With rev-vdW-DF2//r2SCAN+rVV10, we obtain for the reaction SiH2Cl2(g) → SiH2Cl* + Cl* (dissociative adsorption) at two bonded surface atoms (bare Si and bare Si) on otherwise H-covered Si(110) (1.25 nm² cell) (remark: not checked against measurements) an E_ads before reaction (negative = bound) of -0.39 eV and a reaction energy with the separated reactants as the zero of energy, to the product of -2.11 eV.